CsI4 in P21/c, (11-2) surface; r2SCAN+rVV10; surface energy σ: 0.2 J m⁻²
(110) tetragonal spinel LiNbO4Zn surface in P4_322; r2SCAN meta-GGA; surface energy σ: 0.9 J m⁻²
NbRuB in Pmma, (211) surface; r2SCAN meta-GGA; surface energy σ: 3.0 J m⁻²
Nb3As in Pm-3n, (310) surface; r2SCAN meta-GGA; surface energy σ: 2.2 J m⁻²
Nb3Tc in P4/mmm, (111) surface; r2SCAN meta-GGA; surface energy σ: 2.8 J m⁻²
(010) triclinic Fe4GaMn surface in P-1; r2SCAN meta-GGA; surface energy σ: 2.0 J m⁻²
(210) cubic MgSi23 surface in Pm-3n; r2SCAN meta-GGA (remark: perhaps lowered by a distortion); surface energy σ: 1.1 J m⁻²
(110) orthorhombic Ga4Hf3Zn4 surface in Immm; r2SCAN meta-GGA; surface energy σ: 1.3 J m⁻²
MgFeIr in Imma, (211) surface; r2SCAN meta-GGA; surface energy σ: 1.8 J m⁻²
(01-1) triclinic NaO6Si2Tb surface in P-1; r2SCAN meta-GGA; surface energy σ: 1.2 J m⁻²
(2-1-12) trigonal CO2Ti6 surface in P-31m; r2SCAN meta-GGA; surface energy σ: 2.2 J m⁻²
Ti3Ir3Al2 in R-3m, (11-20) surface; r2SCAN meta-GGA (remark: perhaps lowered by a distortion); surface energy σ: 1.3 J m⁻²